α-quartz SiO2(10-10) with 7.6 vicinal silanols per nm², etch step (*O)3Si(OH) + HF(g) + NH3(g) → (*O)2SiF(OH) + *OH + NH3(g) (HF breaking the Si-O back bond, with NH3 as the proton's relay), 1.31 nm² cell; HSE06-D3(BJ)//r2SCAN+rVV10 (remark: not checked against measurements; a better way to the gas may need less); desorption energy of the gas-phase product: 0.47 eV
CHOH* dissociation to HCO* + H* on Ni-terminated δ-Ni₂Si(100) (cell axes ordered b < a < c); harmonic transition-state theory on rev-vdW-DF2 (remark: this method missed its lab check on barriers); log10(kf/s⁻¹) at 200 °C: 9.5; log10(kf/s⁻¹) at 300 °C: 10.2; log10(kf/s⁻¹) at 400 °C: 10.6; log10(k_rev/s⁻¹) at 300 °C, per site at unit coverages: 5.0
α-Al₂O₃ in R3̄c, no. 167, Cu_Al, global-minimum configuration found for each charge state; DFT-r2SCAN (remark: not checked against measurements); trap level Et − Ev (-2/-1): 4.31 eV; pressure coefficient of ε(-1/-2) − EV: 26 meV/GPa; pressure coefficient of the energy separation from the (-1/-2) level up to the CBM: 24 meV/GPa
cluster of 3 Mn atoms on a WSe₂ monolayer, unreacted with the surface; DFT-PBEsol (remark: the same calculation in r2SCAN+rVV10 missed its lab check; the heaped form may be barely stable, or a saddle); energy of the heaped or upright form less the flat-lying form: -0.36 eV
the transition state of the gas-phase oxidative addition RhCl(CO) + CH3OH → RhH(CH3O)Cl(CO), triplet path; ωB97X-D3(BJ); magnitude of the imaginary wavenumber: 1218 cm-1; Hirshfeld partial charge summed over the first reactant's atoms: 0.04 e; net spin population (α − β) on the first reactant moiety: 1.58
1,2,4-triazole adsorbed on Mo(110), with half a layer of O in threefold hollows (2×1), coverage 0.89 per nm², intact; vdW-DF2; closest bonding distance of adsorbate N to surface Mo: 2.37 Å
gaseous Ni(dmap)2, name: bis(1-dimethylamino-2-propoxo)nickel; ωB97M-V without VV10//ωB97X-D3(BJ) (remark: not checked against measurements); average static electronic dipole polarizability: 25.8 Å³
corundum-type Ga₂O₃, Tiᵢ, μi = μi(pure element) for every species; DFT-HSE06 (remark: a lower state may be missing; a hybrid suits this metal reservoir poorly; not checked against measurements); formation energy (charge +3, Fermi level at VBM): -9.43 eV; formation energy (charge +2, Fermi level at VBM): -5.76 eV
gaseous BFCl, name: chlorofluoroboron; ωB97M-V//ωB97X-D3(BJ); boron 2s content of the orbital vacated by vertical electron removal: 37 %; boron 2p content of the orbital vacated by vertical electron removal: 29 %; chlorine 3p content of the orbital vacated by vertical electron removal: 17 %; fluorine 2p content of the orbital vacated by vertical electron removal: 8 %; vacated-MO fraction outside the free atoms' occupied AO shells (vertical ionization): 9 %; root-mean-square radius of the orbital emptied on vertical ionisation: 1.5 Å
amorphous multicomponent oxide with In, Ga and Zn cations in a mole ratio of 1:1:2, In atom (neighbours O at 2.02, 2.05, 2.12 and 2.15 Å; nearest metal Zn at 3.14 Å; 3.97 Å from the defect) at an O vacancy holding one H (charge 0; as H on metal; the missing O was bonded to 2 Ga and 1 Zn; nearest metals Ga at 1.9 Å, Zn at 2.5 Å, Ga at 2.7 Å, Zn at 3.1 Å and Zn at 3.2 Å); DFT-r2SCAN (remark: a learned potential made the glass; this form is never the stable one in HSE06); local s spin magnetization inside the PAW sphere: 0.002 electrons; p spin population ρp inside the atom's PAW sphere: 0.001 electrons; d spin density integrated over the atom's PAW sphere: 0.000 electrons
W(110) with 3.5×10¹⁴ F/cm² on its terrace, etch step *WF3 + *F → WF4(g) (the W is an adatom, and takes F from the terrace), simulation cell with a 1.13 nm² cross-section parallel to the surface; r2SCAN+rVV10 (remark: not checked against measurements); activation energy Ea: 1.02 eV; reverse activation barrier relative to the adsorbed products: 0.76 eV
clean monoclinic HfO₂(1̄11) slab, N atom (in C4H12NSi; bonded to 2 C and Si, and to Hf of the surface) of reacted SiMe2(NMe2)2 (split into C4H12NSi (on Hf and O) and C2H6N (on Hf)), surface coverage 0.76 nm⁻²; r2SCAN+rVV10 (remark: other products may be lower); d_min(N–C): 1.47 Å; largest bonded N–C distance: 1.48 Å; bond length d(N-Si): 1.80 Å; nitrogen–hafnium bond distance to the surface: 2.50 Å; z − z(top heavy atom of the adsorbate-free surface): 1.6 Å
non-crystalline Ga-Zn oxide of metal composition Ga:Zn = 5:1, Ga atom (bonded to 5 O; 3.37 Å from the defect) at interstitial H (charge -1; as a hydroxyl; nearest metals Ga at 2.4 Å, Ga at 2.4 Å, Zn at 2.9 Å, Ga at 2.9 Å and Ga at 3.3 Å); DFT-r2SCAN (remark: such values missed their lab check; a learned potential made the glass; metals trap two of the electrons, and in HSE06 such forms are almost never as stable as charge +1; the sign means little, as η is near 1); C_Q(⁷¹Ga): 21.6 MHz; electric-field-gradient (EFG) asymmetry η: 0.90
[Zn(C₆H₅O₇)(H₂O)₃]− in water, octahedral, singlet, ligand bound by 1 alcohol OH and 2 carboxyl O, protonated at coordinated alcohol O; ligand, in any protonation state: citrate; B3LYP-D4/C-PCM with no outer waters; O–H distance for the bond involving the most positive hydrogen atom: 0.971 Å; zero-point energy (ZPE): 499.5 kJ mol⁻¹; Zn coordination number: 6
Re_W defect in a free-standing WSi₂N₄ monolayer; DFT-HSE06 (remark: such sites, shapes and spins missed their lab check); μ_spin, net, at charge +1: 0.0 μB; nearest-neighbor Re–N distance in charge state +1: 2.07 Å; net atomic charge of Re from Bader analysis, charge state +1: 1.60 e; μ_spin, net, at charge 0: 1 μB; nearest-neighbor Re–N distance in charge state 0: 2.07 Å; net atomic charge of Re from Bader analysis, charge state 0: 1.62 e
a-Si₃N₄ surface bearing 4.3 NH₂ groups and 4.3 NH groups per nm², reaction Ru(tmm)(CO)3 → Ru(tmm)(CO)2* + CO (Ru(tmm)(CO)3 = tricarbonyl(trimethylenemethane)ruthenium) at a full inhibitor layer of benzotriazole (bound by benzotriazole + NH2* → C6H4N3* + NH3; 3.4 per nm²), less one molecule per cell,, cell footprint 1.16 nm²; r2SCAN+rVV10 (remark: an unconfirmed saddle; one patch of a glass that a learned potential made; the slab has a lower form); reacting Ru-N distance at the transition state: 3.00 Å; reacting Ru-C distance at the transition state: 2.90 Å
gas-phase dissociative ionization e⁻ + NHtBu → tBu + NH⁺ + 2 e⁻, parent molecule: tert-butylaminyl radical; B2GP-PLYP-D3(BJ)//ωB97X-D3(BJ) (remark: not checked against measurements; a ground state's spin is unsure); thermodynamic threshold energy at 0 K: 16.72 eV
polar dissociation of an isolated Ga(SiCl₃)Cl₂ molecule to GaCl₂⁻ and SiCl₃⁺ by electron impact; r2SCAN-D4//ωB97X-D3(BJ) (remark: not checked against measurements); thermodynamic threshold energy at 0 K: 7.68 eV
clean (110) surface of NiAl, MoCl5 adsorbed, cell footprint 0.92 nm²; transition-state theory on r2SCAN+rVV10 (remark: not checked against measurements); Arrhenius activation energy of molecular desorption at 250 °C: 3.56 eV; log10 A (s⁻¹), molecular desorption, 250 °C: 17.8; 150 °C rate constant for desorption as the intact molecule, as log10(k/s⁻¹): -24.6; 250 °C rate constant for desorption as the intact molecule, as log10(k/s⁻¹): -16.5; 350 °C rate constant for desorption as the intact molecule, as log10(k/s⁻¹): -11.0; 450 °C rate constant for desorption as the intact molecule, as log10(k/s⁻¹): -7.1
surface reaction IrF₆(ads) + H(ads) → IrF₅(ads) + HF(ads) on Ir(111); rev-vdW-DF2 (remark: this method missed its lab check; the saddle is only one stage's, and another may be higher; DFT didn't follow the whole path); activation barrier with respect to the separately adsorbed reactants: 0.90 eV
amorphous multicomponent oxide with In, Ga and Zn cations in a mole ratio of 2:1:1, Ga atom (bonded to 4 O; 2.57 Å from the defect) at an O vacancy (charge +2; the missing O was bonded to 2 In and 2 Ga; nearest metals In at 2.2 Å, In at 2.5 Å, Ga at 2.5 Å, Ga at 2.6 Å and In at 3.0 Å); HSE06 on r2SCAN geometries (remark: such values missed their lab check; a learned potential made the glass; includes a lasting rearrangement of the glass); C_Q(⁷¹Ga): 23.8 MHz
adsorbed SiH₂I₂ on Si-terminated CoSi₂(111); RPBE//rev-vdW-DF2 (remark: the same calculation in rev-vdW-DF2 missed its lab check); chemisorption or physisorption energy (negative if bound): 0.24 eV; E_form (ref. HI(g), SiH₄(g), H₂(g)): -0.99 eV
hexagonal SiC (4H, P6₃mc) with 1.0×10²¹ Sn atoms/cm³ occupying 2.08% of the Si positions, periodic array of neutral dopants, site beside 4 C (hexagonal), at the undoped r2SCAN lattice, a competing form, moved to the site beside 4 C (quasi-cubic), site symmetry 3m; DFT-r2SCAN (remark: not checked against measurements); total energy relative to the favored structure with 3m site symmetry: 0.05 eV; average distance from Sn to its nearest neighbors: 2.087 Å; minimum nearest-neighbor bond length d_min of Sn: 2.087 Å; maximum nearest-neighbour distance of Sn: 2.088 Å; Sn off-centering distance: 0.01 Å
C in Fd3̄m, no. 227, Cuᵢ, dopant-favourable growth limit, μ_Cu − μ_Cu(elemental) = 0 eV; r2SCAN with HSE06 band edges (remark: a lower state may be missing; not checked against measurements); formation energy (charge +1, Fermi level at VBM): 14.41 eV; formation energy (charge 0, Fermi level at VBM): 17.58 eV; formation energy (charge -2, Fermi level at VBM): 26.28 eV; defect formation energy at mid-gap: 17.06 eV